DFT (r2SCAN) predicts that GeHfO3 (space group P4mm) (remark: doubtful: two programs disagree under PBEsol) has a median energy of the optical transitions of 6.784 eV.

DFT (PBEsol) gives cinnabar CdTe (space group P3121) (applied [11-20]–[0001] shear of +1.2%) a median energy of the optical transitions of 3.202 eV, an energy relative to the unstrained cell of 0.248 meV/atom and a shear stress of 0.238 GPa.

DFT (PBEsol) gives epsilon-Bi2O3 (space group Pccn) (+2% uniaxial strain along [100], other dimensions held) a median energy of the optical transitions of 5.663 eV, an energy relative to the unstrained cell of 0.271 meV/atom and a uniaxial stress, positive in tension of 0.437 GPa.

rev-vdW-DF2 predicts that SO3 (space group P21/c) (+3% (001) biaxial strain) has a median energy of the optical transitions of 10.05 eV, an energy relative to the unstrained cell of 2.076 meV/atom and a mean in-plane stress, positive in tension of 1.195 GPa.

MS2 predicts that MgC2 (space group P42/mnm) has a median energy of the optical transitions of 6.945 eV.

DFT (PBEsol) gives LaHfSbO6 (space group P312) (-0.5% (11-20) biaxial strain) a median energy of the optical transitions of 8.481 eV, an energy relative to the unstrained cell of 0.505 meV/atom and a mean in-plane stress, positive in tension of -0.950 GPa.

DFT (PBEsol) gives PbCu3InS4 (space group Ama2) (same cell size and shape as BaCu3InS4) a median energy of the optical transitions of 3.104 eV.

MS-PBEl predicts that reidite (ZrSiO4) (space group I41/a) has a median energy of the optical transitions of 9.461 eV.

DFT (r2SCAN) gives LaSeH (space group P-6m2) (same cell size and shape as LuSeH) a median energy of the optical transitions of 5.938 eV.

rev-vdW-DF2 gives TeO2H2 (space group P4/mmm) (on the lattice of TeO2F2) a median energy of the optical transitions of 8.183 eV.

DFT (PBEsol) predicts that kesterite-type Cu2ZnGeS4 has a median energy of the optical transitions of 3.968 eV.

G0W0+BSE predicts that monoclinic Ba2BiTaO6 (uniaxial [001] strain of +1.5%, laterally clamped) has a median energy of the optical transitions of 6.395 eV.

DFT (r2SCAN) predicts that Ag3PO4 (space group P-43n) (+0.8% uniaxial strain along [001]) has a median energy of the optical transitions of 8.277 eV, an energy relative to the unstrained cell of 0.136 meV/atom and a uniaxial stress, positive in tension of 0.470 GPa.

r²SCAN+D3(BJ) predicts that CS2 (space group Cmce) (-0.8% (001) biaxial strain) has a median energy of the optical transitions of 4.367 eV, an energy relative to the unstrained cell of 0.013 meV/atom and a mean in-plane stress, positive in tension of -0.016 GPa.

r²SCAN+rVV10 gives Ag2HfBr5I (space group I4mm) a median energy of the optical transitions of 6.837 eV.

DFT (r2SCAN) gives K2MgIBr3 (space group Immm) (at 1.5 GPa) a median energy of the optical transitions of 8.689 eV.